monoclinic Au2Cs3Br11 (space group P21/c); r²SCAN+rVV10; average atomic basin volume of cesium from Bader analysis: 37.5 Å3; average atomic basin volume of gold from Bader analysis: 21.8 Å3; average atomic basin volume of bromine from Bader analysis: 35.8 Å3
tetragonal Ag8Ge (space group I4/mmm); r2SCAN; real permittivity ε′ at 633 nm: -18; imaginary part of the dielectric function at 633 nm: 9.7
tetragonal MgSrAsF (space group P4/nmm); HSE06; theoretical energy band gap: 2.16 eV
orthorhombic Al2AuCuTe4 (space group Pmn21); r²SCAN+rVV10; Al quadrupolar coupling constant CQ (absolute value): 1.54 MHz; highest-frequency Al NQR line: 0.436 MHz
Pd5Ga6 (space group Immm); r2SCAN; Pd–Ga nearest-neighbor distance: 2.58 angstrom
hexagonal GaIrV (space group P-62m); r2SCAN; V/N: 14.1 Å^3/atom
hexagonal Ru2SmBa3O9 (space group P63/mmc); r2SCAN; average atomic basin volume of barium from Bader analysis: 23.2 Å3; average atomic basin volume of samarium from Bader analysis: 14.5 Å3; average atomic basin volume of ruthenium from Bader analysis: 9.9 Å3; average atomic basin volume of oxygen from Bader analysis: 13.4 Å3
RbTbMo2O8 (space group P-3m1); HSE06 (remark: 4f levels left out); theoretical energy band gap: 5.55 eV
tetragonal SnZr2Mg (space group I4/mmm), 119Sn Mössbauer spectrum; r2SCAN; Sn Mössbauer shift δ (w.r.t. CaSnO3 or SnO2): 1.55 mm/s; electric quadrupole splitting at the tin nucleus: 0.54 mm/s; Sn-site Vzz: -6.53 ×10²¹ V/m²; electric field gradient asymmetry η at the tin nucleus: 0.00
cubic AlRuVTa (space group F-43m); r2SCAN; Drude plasma energy ħΩ_p: 0.42 eV; Fermi velocity vF (rms): 1.80 ×10⁵ m/s; electrical resistivity times electron MFP: 532 ×10⁻¹⁶ Ω m²; transport spin polarisation: 2 %
RbPbScF6 (space group Imma); r2SCAN; Sc 3d orbital occupancy per atom: 1.0; VBM-referenced center of mass of the occupied Sc 3d partial DOS: -3.68 eV; F 2p orbital occupancy per atom: 5.6; VBM-referenced center of mass of the occupied F 2p partial DOS: -2.75 eV
HfV2 (space group P63/mmc); r2SCAN; average partial charge on hafnium by Bader partitioning: 0.96 e; average partial charge on vanadium by Bader partitioning: -0.48 e
rhombohedral IrSF (space group R3m); r²SCAN+rVV10; V/N: 15.7 Å^3/atom
tetragonal AlPdNb2 (space group P4/mmm); r2SCAN; interband ε2 at 3 eV: 13; interband ε2 at 5 eV: 8.3
triclinic PdSnB2O6 (space group P-1); r2SCAN; bulk modulus K: 140 GPa
SrAu2Te2 (space group I41/amd); r²SCAN+rVV10; formation enthalpy: -0.72 eV per atom